Q: What does PBEsol give for ScAlO3 (R-3)?
A: The bulk modulus B is 209 GPa.
Measurements on ScAlO3 (orthorhombic perovskite, Pnma) find a bulk modulus of 232 GPa (298 K).

Q: What does EAM (force field) give for Ti3Co2Cu3 (P-62m)?
A: The bulk modulus B is 100 GPa.

Task: estimate the PET-MAD-S 1.6 (machine-learned potential) result for In5Al2As5P2 (R3m).
Answer: bulk modulus B 62 GPa

Q: What does PET-OMAD-S (machine-learned potential) give for Sc2AgGa (P4/mmm)?
A: The bulk modulus B is 84 GPa.

Q: What does PBEsol give for MgSc2O4 (R3m)?
A: The bulk modulus B is 151 GPa.

Q: What does SevenNet-l3i5 (machine-learned potential) give for HfTi3CN3 (P4/mmm)?
A: The bulk modulus B is 267 GPa.

Q: What does PBEsol give for Zn4Cd4S5Se3 (R3m)?
A: The bulk modulus B is 63 GPa.

Q: What does MACE-MPA-0 (machine-learned potential) give for Pd2Rb4SeS3 (Cm)?
A: The bulk modulus B is 29 GPa.

Task: estimate the rVV10 result for Ti2Hf3SSe9 (P3m1).
Answer: bulk modulus B 36 GPa

Task: estimate the PBEsol result for ordered MgSe0.6Te0.4 (Imm2).
Answer: bulk modulus B 42 GPa

Q: What does optB88-vdW give for AgHTe (P2_1/m)?
A: The bulk modulus B is 22 GPa.

Q: What does PET-MAD-S 1.6 (machine-learned potential) give for BiRb2CsF6 (R3)?
A: The bulk modulus B is 22 GPa.